Calculated properties

- Ag2Al2SeS3 (C2, no. 5): HSE06 calculated band gap 2.90 eV
- alpha-krypton(II) fluoride, under an applied pressure of 8 GPa: HISS calculated band gap 5.85 eV
- tetragonal silicon(IV) sulfide, (110) plane strained biaxially by +0.8%: LDA calculated band gap 2.40 eV
- ordered GaP0.25Sb0.75 (Cm, no. 8): r2SCAN calculated band gap 0.00 eV
- CoV (P4/mmm): HSE06 calculated band gap 0.00 eV
- GeSiC2 (R3m), at 20 GPa: HSE06 calculated band gap 0.91 eV
- KCsLi2S2 (P4mm, no. 99): mBEEF calculated band gap 3.25 eV
- BiNbO4 (C2/c): MS1 calculated band gap 2.83 eV [measured: BiNbO4 (phase not stated): band gap = 2.6 eV]
- CaPb2I6 (C2/m, no. 12): PBEsol+SOC calculated band gap 1.86 eV
- ZrNbN2 (P4/mmm, no. 123): PBEsol calculated band gap 0.00 eV
- PbAtI (Cm): HSE06 calculated band gap 2.49 eV
- Hf3C2 (R-3m, no. 166): HSE06 calculated band gap 0.00 eV
- Mg3CdHg2S6 (C2/m, no. 12): LDA calculated band gap 1.41 eV
- PtPdCo3Ni (R3m, no. 160): r2SCAN+rVV10 calculated band gap 0.00 eV
- HgP2 (Pna2_1, no. 33): r2SCAN+D4 calculated band gap 1.47 eV
- Y3NiZn2Al3 (P-62m): PBEsol calculated band gap 0.00 eV
- HfZr4S3Se7 (P3m1, no. 156), uniaxial strain ∥ [11-20]: +3%: HSE06+D3(BJ) calculated band gap 1.05 eV
- Cd5SSe3Te (R3m, no. 160), uniaxial strain ∥ [11-20]: +1.2%: PBEsol calculated band gap 0.00 eV
- LiAg2Si (Fm-3m, no. 225): HSE06 calculated band gap 0.00 eV
- Ba3Ga2O6 (I4/mmm, no. 139): r2SCAN calculated band gap 1.38 eV
- Ge3S2Se (Immm, no. 71): N12-SX calculated band gap 0.20 eV
- Rb2CdGeSe4 (I-42m, no. 121), in the unit cell of K2CdGeSe4: B1WC calculated band gap 2.73 eV
- rock-salt sodium hydride: PBEsol calculated band gap 3.60 eV
- Ca2AlBiO6 (I4/m, no. 87), in the unit cell of Sr2AlBiO6: AK13 calculated band gap 1.63 eV